DFT results

At the HSE06 (partly with r²SCAN force constants) + T-matrix and Boltzmann transport level, N_C in diamond (C) (neutral, 1 unpaired electron, 1e20 defects/cm³) (remark: the same calculation in r2SCAN missed its lab check; leaves out scattering by the defect's spin or reorientation; from a small supercell, whose images affect the defect strongly) shows a phonon heat conductivity at a temperature of 200 K of 2610 W m-1 K-1, a phonon heat conductivity at a temperature of 400 K of 908 W m-1 K-1 and a phonon heat conductivity at a temperature of 600 K of 672 W m-1 K-1.